We ran DFT (PBEsol) on Nb4AlGeC2 [P-6m2] and found that its E_f is -0.60 eV per atom.
We ran MACE-MPA-0 (machine-learned potential) on a neutral Ir-on-Ti antisite (site 1 of 2) in Ti5TaIr2 [P-4m2] (32-atom cell, from the pure elements) and found that its formation energy is -0.85 eV.
When a 2D sheet of VSnS4 [C2/m] (1 layer) is calculated with rVV10, the average nearest-neighbor distance is 2.410 Å, the thickness between the outermost atoms is 2.897 Å, the cell length a is 3.514 Å and the b is 6.362 Å.
When SmAsTe [Pnma] is calculated with DFT (PBEsol), the D(E) averaged from about 0.4 eV below to about 0.4 eV above EF is 2.567 states/eV per atom, the DOS spin polarization near EF is 87.34 % and the largest single-site spin moment (m_max) is 5.404 μB.